{"compound": "Sc3CoC4", "space_group": "Immm", "system": "(010) surface plane, 6.4 Å thin film", "method": "PET-OMat-S (machine-learned potential)", "specific surface energy [J m-2]": 2.11}
{"compound": "hexagonal pentatantalum trisilicide", "system": "neutral interstitial N (N_i), 32-site supercell", "method": "PBE", "density of states N(E) averaged over approximately EF ± 0.4 eV [states/eV per atom]": 0.474}
{"compound": "2H-tungsten telluride", "space_group": "P63/mmc", "system": "nanosheet, thickness of 2 layers", "method": "optB88-vdW", "electron affinity (EA) [eV]": 3.64}
{"compound": "ordered W0.5Mo0.5O2", "system": "Cr atom occupying a Mo lattice site (Cr_Mo) in a sheet, 1/6 substitution", "method": "AM05", "remark": "doubtful", "IP [eV]": 6.49}
{"compound": "SnBiSbTe4", "space_group": "R3m", "method": "optB88-vdW", "calculated band gap [eV]": 0.35}
{"compound": "NbSnS3Se", "space_group": "P3m1", "system": "W atom occupying a Nb lattice site (W_Nb), 1/4 substitution", "method": "LDA", "density of states N(E) averaged over approximately EF ± 0.4 eV [states/eV per atom]": 0.332}
{"compound": "ferroelectric orthorhombic hafnium dioxide", "method": "SevenNet-0 (machine-learned potential)", "E_form [eV per atom]": -3.57, "experimental value": "HfO2 (phase not stated): formation enthalpy = -1140 kJ/mol (298 K)"}
{"compound": "ZrTiSi2", "space_group": "P21/m", "system": "neutral Ti vacancy, 32-atom cell, from the pure elements", "method": "r2SCAN", "remark": "doubtful: it includes the strain energy of another functional's geometry", "ΔEf [eV]": 3.45}
{"compound": "Ge2SbGaTe5", "space_group": "P3m1", "system": "neutral vacancy on the Sb sublattice (V_Sb), 36-site supercell", "method": "rev-vdW-DF2", "remark": "doubtful", "density of states N(E) averaged over approximately EF ± 0.4 eV [states/eV per atom]": 0.421}
{"compound": "carborundum", "space_group": "I-4m2", "system": "with +1% equibiaxial strain applied parallel to (001)", "method": "PBE0@PBE", "calculated max. energy gap near EF [eV]": 2.713, "calculated E_gap (HOMO-LUMO) [eV]": 2.713, "experimental value": "unstrained SiC (α, P63mc): band gap = 2.99 eV (300 K)"}
{"compound": "Nb2W2Se5Te3", "space_group": "P3m1", "system": "neutral vacancy on the Se sublattice (V_Se) (site 5 of 5), 36-atom supercell, referenced to the pure elements", "method": "rev-vdW-DF2", "ΔEf [eV]": 2.85}
{"compound": "Ag3Cu3Sn2", "space_group": "Pm", "method": "PET-OMAD-S (machine-learned potential)", "shear modulus (VRH average) [GPa]": 28.87, "isotropic Young's modulus in the Voigt–Reuss–Hill (VRH) scheme [GPa]": 79.04, "Poisson's ratio (Hill)": 0.369}
{"compound": "ordered Ga0.8Al0.2As", "space_group": "Imm2", "method": "rSCAN", "calculated band gap [eV]": 1.26, "experimental value": "Ga0.8Al0.2As (alloy, F-43m): band gap = 1.7 eV (film, host layers of quantum well solar cell)"}
{"compound": "cubic palladium diselenide", "system": "(001) surface plane, 12.5 Å thin film", "method": "r2SCAN", "density of states N(E) averaged over approximately EF ± 0.2 eV [states/eV per atom]": 0.419}
{"compound": "distrontium copper trioxide", "space_group": "Immm", "method": "PBEsol", "density of states N(E) averaged over approximately EF ± 0.4 eV [states/eV per atom]": 0.122}
{"compound": "InB3N2P2", "space_group": "Cm", "method": "PET-OMAD-S (machine-learned potential)", "E_form [eV per atom]": -0.09}